{"compound": "SrPtAl", "space_group": "Pnma, orthorhombic", "method": "DFT-r2SCAN", "calculated band gap with spin-orbit coupling [eV]": 0.00}
{"compound": "MgPd4Pt", "space_group": "Cmmm, orthorhombic", "method": "DFT-r2SCAN", "calculated band gap with spin-orbit coupling [eV]": 0.00}